First-principles data

Q: What does r2SCAN ΔSCF on r2SCAN+rVV10 geometries give for a Sn atom (in Cl2Sn; bonded to 2 Cl, and to 2 O of the surface) of the adsorbed product of the step O-H* + O-SnCl3* → (O)2SnCl2* + HCl (earlier: SnCl4 binds at O-H and loses Cl as HCl) on amorphous SiO2 with 4.1 OH per nm² (coverage 0.69 per nm²) (remark: its lab check passed, but had no case like this; one small patch, and a learned potential made the glass; the surface is metastable, as it has a lower form; its calibration, in a metal, may not carry over; the product may have lower forms)?
A: The Sn 3d5/2 core ionization energy (relative to the vacuum level of the surface with no adsorbate, calibrated using one experimental peak) is 494.07 eV.

Q: What does HSE06 ΔSCF on r2SCAN+rVV10 geometries give for a surface Sn atom (bonded to 5 O, and to O of the adsorbate; 2.0 Å below the adsorbate-free surface's top heavy atom) beside the adsorbed product of the step OH* + MeSO3H → O3SMe* + H2O on hydroxylated rutile SnO₂(110) with terminal OH groups at 4.7 per nm² and bridging OH groups at 4.7 per nm² (at a coverage of 0.78/nm²) (remark: its lab check passed, but had no case like this; its calibration, in a metal, may not carry over; the product may have lower forms)?
A: The Sn 3d5/2 core ionization energy (relative to the vacuum level of the surface with no adsorbate, calibrated using one experimental peak) is 492.63 eV.

Task: estimate the HSE06 ΔSCF on r2SCAN+rVV10 geometries result for a Sn atom (in ClHOSn; bonded to O and Cl, and to 2 O of the surface) of the adsorbed product of the step O-SnCl3* + H2O → O-SnCl2(OH)* + HCl (earlier: SnCl4 binds at O-H and loses Cl as HCl) on hydroxylated (0001) surface of wurtzite ZnO with 5.6 bridging OH groups per nm² (at a coverage of 0.92/nm²) (remark: its lab check passed, but had no case like this; the slab has an unscreened polarization field; the slab's own field lowers the top's lines by roughly 0.2 eV against the substrate's; its calibration, in a metal, may not carry over; the product may have lower forms; less sure, as electrons probably drifted into a level that the hole pulls down).
Answer: Sn 3d5/2 core ionization energy (relative to the vacuum level of the surface with no adsorbate, calibrated using one experimental peak) 490.15 eV

Q: What does PBEsol ΔSCF on r2SCAN+rVV10 geometries give for a Sn atom (bonded to 2 N, and to Al of the surface) of intact adsorbed Sn(NMe2)4 on adsorbate-free Al(111) (at a coverage of 0.91/nm²) (remark: its lab check passed, but had no case like this; partly dissociated, with a bond stretched by over 18%; its calibration, in a metal, may not carry over; at best metastable, as a reacted form is lower)?
A: The Sn 3d5/2 BE (vs. E_F, one-point calibration to experiment) is 485.24 eV.

Task: estimate the r2SCAN ΔSCF on r2SCAN+rVV10 geometries result for a Sn atom (bonded to 2 Cl, and to O of the surface) of intact adsorbed SnCl2 on hydroxylated α-Al2O3(0001), with 15.3 bridging OH per nm² (coverage 0.73 per nm²) (remark: its lab check passed, but had no case like this; its calibration, in a metal, may not carry over).
Answer: Sn 3d5/2 core ionization energy (relative to the vacuum level of the surface with no adsorbate, calibrated using one experimental peak) 490.88 eV

Task: estimate the RPBE ΔSCF on r2SCAN+rVV10 geometries result for a Sn atom (in Cl2Sn; bonded to 2 Cl, and to Co of the surface) of reacted SnCl4 (split into Cl2Sn (on Co and Si) and 2 × Cl (on Co and Si)) on bare CoSi2(111), ending in a Si-Co-Si trilayer (coverage 0.91 per nm²) (remark: its lab check passed, but had no case like this; its calibration, in a metal, may not carry over; other products may be lower).
Answer: Sn 3d5/2 BE (vs. E_F, one-point calibration to experiment) 485.81 eV

Task: estimate the PBEsol ΔSCF on r2SCAN+rVV10 geometries result for a Sn atom (bonded to 3 Co of the surface) of reacted SnCl4 (split into Sn (on Co) and 4 × Cl (on Co)) on bare Co(0001) (coverage 1.19 per nm²) (remark: its lab check passed, but had no case like this; its calibration, in a metal, may not carry over; other products may be lower).
Answer: Sn 3d5/2 BE (vs. E_F, one-point calibration to experiment) 484.75 eV